Task: estimate the HSE06 + SOC result for an AlGaP (Al fraction 0.5625)/GaP heterostructure, (001) orientation, at the in-plane lattice constant of GaP.
Answer: conduction band offset of GaP with respect to Al0.5625Ga0.4375P 0.337 eV, valence band offset of Al0.5625Ga0.4375P with respect to GaP -0.330 eV, computed band gap of Al0.5625Ga0.4375P 2.211 eV and computed band gap of GaP 2.218 eV